Within r2SCAN meta-GGA, Zn3CoN in P4/mmm is found to have a N(E) within ~0.4 eV of EF of 0.334 states/eV per atom, an electron spin polarization in an energy window around EF of -20.86 % and a largest atomic spin magnetic moment of 0.881 Bohr magnetons.
Within AM05, BaTiMnAs2O in Pmmm is found to have a N(E) within ~0.4 eV of EF of 0.578 states/eV per atom, an electron spin polarization in an energy window around EF of -6.96 % and a largest atomic spin magnetic moment of 2.940 Bohr magnetons.
VPt3 in Pm-3m was studied in DFT (PBEsol), where its N(E) within ~0.4 eV of EF equals 1.026 states/eV per atom, its electron spin polarization in an energy window around EF equals 65.11 % and its largest atomic spin magnetic moment equals 1.434 Bohr magnetons. When VPt3 (phase not stated) is measured, the ordered moment is 1 μB (for V, 1.7 K, atomically ordered).
CrC4 in P4/mnc was studied in PBEsol+SOC, where its N(E) within ~0.4 eV of EF equals 0.361 states/eV per atom, its largest atomic spin magnetic moment equals 2.391 Bohr magnetons and its magnitude of the largest atomic orbital magnetic moment equals 0.031 Bohr magnetons.
WV2C2Si in P6_3/mmc (on the lattice of WTi2C2Si) was studied in SCAN+rVV10, where its N(E) within ~0.4 eV of EF equals 0.805 states/eV per atom.
Ta2NbV3Mn6 in Cmmm (+3% biaxial strain in the (010) plane, other dimensions held) was studied in r2SCAN meta-GGA, where its N(E) within ~0.4 eV of EF equals 0.382 states/eV per atom, its strain-induced change in total energy equals 38.72 meV atom⁻¹ and its mean in-plane normal stress in the tension-positive convention equals 14.80 GPa.
Within DFT (PBEsol), AlPd3 in R-3m is found to have a N(E) within ~0.4 eV of EF of 0.734 states/eV per atom and a maximum zone-centre vibrational frequency of the computational cell of 251.5 cm^-1.
ordered Ti2BiSb2.5As0.5 in Amm2 was studied in r2SCAN meta-GGA, where its N(E) within ~0.4 eV of EF equals 0.392 states/eV per atom.